compound  symmetry  case  experiment  functional  remark  result
Ge4Sn2S4TeSe  Cm  -1% (001) biaxial strain  -  DFT-PBEsol  -  lowest optical-branch frequency at the BZ center (negative for an imaginary mode) 36.19 cm-1
BaAl2O4  P6_322  +3% axial strain in the [0001] direction  unstrained BaAl2O4 (P63): refractive index 1.683 (at 589 nm)  HSE06+BSE  -  refractive index at λ = 589 nm from the Bethe–Salpeter equation 1.792
TaNb2N  C2/m  -  -  DFT (LDA)  -  electronic DOS in a window of about ±0.2 eV centered on the Fermi energy 0.585 states/eV per atom; average electron speed at the Fermi level 3.793 10⁵ m/s
Pd5Ag3  Cmmm  -  -  PBEsol+SOC  -  electronic DOS in a window of about ±0.2 eV centered on the Fermi energy 0.870 states/eV per atom
TiTa3  P4/mmm  -  -  hybrid DFT (HSE06)  doubtful: it includes the strain energy of another functional's geometry  ΔHf 0.08 eV/atom
PbTiO3  P21/m  +3% biaxial strain in the (100) plane  -  DFT (r2SCAN)  -  calculated energy gap 3.37 eV
LaZrN2  R-3m  at the lattice parameters of YZrN2  -  DFT-PBEsol  -  300 K lattice-scattering resistivity in the basal plane 12.10 μΩ·cm; phonon-limited electrical resistivity ρc at room temperature 10.67 μΩ·cm; electron-phonon coupling parameter 0.385; electron MFP at room temperature 11.29 nm
GaAl2B2P5  Imm2  -  -  BEEF-vdW  -  hole effective mass (harmonic mean over directions) 0.365 m₀